scandium-doped R3m InGaZnO4 with a dopant concentration of 3.1×10²¹ cm⁻³ (25% of the indium sites), crystal with Ga and Zn in separate layers, periodic array of neutral dopants, at the undoped r2SCAN lattice, no spin-orbit coupling by HSE06 on r2SCAN geometries (remark: not checked against measurements) -> number of free carriers per dopant in the host's bands 0.00, computed band gap of the undoped host 2.996 eV, computed gap between the doped cell's filled and empty bands (at the sampled k-points) 3.276 eV
ZnO:S (P63mc, [S] = 1.2×10²¹ cm⁻³, 2.78% of O sites), periodic array of neutral dopants, at the undoped r2SCAN lattice, no spin-orbit coupling by HSE06 on r2SCAN geometries (remark: not checked against measurements) -> number of free carriers per dopant in the host's bands 0.00, computed band gap of the undoped host 2.514 eV, computed gap between the doped cell's filled and empty bands (at the sampled k-points) 2.414 eV
SiC (polytype 3C, space group F-43m, dopant Ge, Si-site dopant occupancy 6.25%, concentration 3.0×10²¹ cm⁻³), periodic array of neutral dopants, at the undoped r2SCAN lattice, no spin-orbit coupling by LAK on r2SCAN geometries (remark: not checked against measurements) -> number of free carriers per dopant in the host's bands 0.00
germanium (space group Fd-3m) substitutionally doped with carbon to 2.0×10²⁰ atoms/cm³ (0.463 atomic percent), periodic array of neutral dopants, at the undoped r2SCAN lattice, no spin-orbit coupling, conduction band edge taken at L by LAK on r2SCAN geometries (remark: not checked against measurements) -> number of free carriers per dopant in the host's bands 0.00
β-Ga2O3 (C2/m) with Sc on 1.67% of the Ga sites (6.3×10²⁰ cm⁻³), periodic array of neutral dopants, site beside 6 O, at the undoped r2SCAN lattice, no spin-orbit coupling by TASK on r2SCAN geometries (remark: not checked against measurements) -> number of free carriers per dopant in the host's bands 0.00
hexagonal SiC (4H, P6₃mc) containing 7.6×10²⁰ Sn atoms/cm³ in place of 1.56% of the Si atoms, periodic array of neutral dopants, site beside 4 C (hexagonal), at the undoped r2SCAN lattice, site symmetry 3m, no spin-orbit coupling by LAK on r2SCAN geometries (remark: not checked against measurements; another form is close in energy, and other methods may prefer it) -> number of free carriers per dopant in the host's bands 0.00
crystalline InGaZnO4 (R3m) containing 7.7×10²⁰ cm⁻³ of substitutional Y on 6.25% of the Ga positions, crystal with Ga and Zn in separate layers, periodic array of neutral dopants, at the undoped r2SCAN lattice, no spin-orbit coupling by r2SCAN meta-GGA (remark: not checked against measurements) -> number of free carriers per dopant in the host's bands 0.00
4H-SiC (P63mc) with Sn on 2.78% of the Si sites (1.3×10²¹ cm⁻³), periodic array of neutral dopants, site beside 4 C (hexagonal), at the undoped r2SCAN lattice, site symmetry 3m, no spin-orbit coupling by HSE06 on r2SCAN geometries (remark: not checked against measurements; another form is close in energy, and other methods may prefer it) -> number of free carriers per dopant in the host's bands 0.00, computed gap between the doped cell's filled and empty bands (at the sampled k-points) 3.109 eV